Simulation summary

Calculations on Mg substituting for Al in A15 Nb3Al in Pm-3n (1 in 16) with r2SCAN+rVV10 yield a mean density of states in a window of roughly ±0.4 eV centred on EF of 1.171 states/eV per atom.